Simulation summary

Formula; Case; Theory; Remark; C_Q (e²qQ/h) of ¹¹⁵In [MHz]; Electric-field-gradient (EFG) asymmetry η
low-density a-InGaZnO4 model with ρ = 5.53 g·cm⁻³; "In atom (with a share of the trapped electrons; neighbours O at 2.10, 2.15, 2.18, 2.47 and 2.50 Å; nearest metal Zn at 2.94 Å; 4.96 Å from the defect) at interstitial H (charge -1; as a hydroxyl; nearest metals Zn at 2.5 Å, Ga at 2.6 Å, In at 2.7 Å, Zn at 2.8 Å and Ga at 3.0 Å)"; r2SCAN meta-GGA; "such values missed their lab check, which had only other elements; a learned potential made the glass; the structure isn't a minimum in HSE06; metals trap two of the electrons, and in HSE06 such forms are almost never as stable as charge +1; includes a lasting rearrangement of the glass"; -173; 0.86